PBEsol gives monoclinic TiNiGe2Si2 (space group C2, #5) (at 5 GPa) a volume of 13.6 Å³ per atom. PBEsol gives CuInSn2P4 (space group I-4) (+1.2% uniaxial strain along [001]) a volume of 23.2 Å³ per atom.